DFT results

Q: What does r2SCAN with HSE06 band edges give for a Zn-site vacancy (VZn) in ZnInPS in R3m (remark: further charges may be stable)?
A: The ZPL (e⁻ capture at q = -1) is 0.97 eV, the structural relaxation energy after a defect of charge -1 captures an electron is 0.56 eV, the average phonon energy for electron capture in charge state -1 is 19 meV, the lower-bound Huang-Rhys factor for capture of an electron by the defect with charge -1 is 30.3 and the classical barrier for nonradiative electron capture in the -1 charge state is 0.07 eV.